Computed values

formula & space group & method & result \\
\hline
Fr$_2$HgPoS & P2$_1$/m & r2SCAN+rVV10 & electric field gradient (EFG) V$_{zz}$ at polonium nuclei -75.2 ×10²¹ V/m²; η$_Q$(Po) 0.99; electric field gradient (EFG) V$_{zz}$ at sulfur nuclei 14.9 ×10²¹ V/m²; η$_Q$(S) 0.24; S quadrupolar coupling constant C$_Q$ (absolute value) 25.0 MHz; highest zero-field quadrupole resonance frequency of the S nuclei 12.6 MHz \\
CuAu$_5$Bi & P4/mmm & DFT (r2SCAN) & electric field gradient (EFG) V$_{zz}$ at copper nuclei -0.37 ×10²¹ V/m²; η$_Q$(Cu) 0.00; Cu quadrupolar coupling constant C$_Q$ (absolute value) 1.98 MHz; highest zero-field quadrupole resonance frequency of the Cu nuclei 0.990 MHz; electric field gradient (EFG) V$_{zz}$ at bismuth nuclei 9.21 ×10²¹ V/m²; η$_Q$(Bi) 0.00 \\
GdGa$_6$ & P4/nbm & DFT (r2SCAN) & electric field gradient (EFG) V$_{zz}$ at gadolinium nuclei -3.52 ×10²¹ V/m²; η$_Q$(Gd) 0.00; Gd quadrupolar coupling constant C$_Q$ (absolute value) 108 MHz; highest zero-field quadrupole resonance frequency of the Gd nuclei 54.1 MHz \\
Hf$_4$CN & I4$_1$md & DFT (r2SCAN) & electric field gradient (EFG) V$_{zz}$ at carbon nuclei 0.65 ×10²¹ V/m²; η$_Q$(C) 0.49; electric field gradient (EFG) V$_{zz}$ at nitrogen nuclei 0.32 ×10²¹ V/m²; η$_Q$(N) 0.56; N quadrupolar coupling constant C$_Q$ (absolute value) 0.160 MHz; highest zero-field quadrupole resonance frequency of the N nuclei 0.142 MHz \\